DFT results

hybrid DFT (HSE06) predicts that the (001) face of Mg₂Sc₂Co (space group I4/mmm) (t_film = 10.0 Å) has a total magnetic moment per atom of 0.24 μ_B/atom.
rVV10 gives a two-dimensional (2D) nanosheet of MgV₂Cl₆ (space group C2/m) (thickness 1 layer) (remark: not the ground state) a total magnetic moment per atom of 0.67 μ_B/atom.
hybrid DFT (HSE06) gives the (110) face of ScZrRuFe (space group F4̄3m) (t_film = 8.9 Å) a total magnetic moment per atom of 0.49 μ_B/atom.
DFT (r2SCAN) predicts that a (0001)-oriented slab of TaRh₃ (approximately 11 Å thick, with Co on the outermost Rh sites) has a total magnetic moment per atom of 0.42 μ_B/atom.
DFT (PBEsol) predicts that GdCuO₂ (space group R3̄m) has a total magnetic moment per atom of 1.75 μ_B/atom.
hybrid DFT (HSE06) predicts that CsAgRuBrCl₅ (space group P1) has a total magnetic moment per atom of 0.22 μ_B/atom.
BEEF-vdW predicts that the (110) surface of PuBi (space group Fm-3m) (8.9 Å film) (remark: not the ground state) has a total magnetic moment per atom of 2.61 μ_B/atom.
DFT (PBEsol) gives Ir12Co2Ni (space group I4/m) a total magnetic moment per atom of 0.22 μ_B/atom.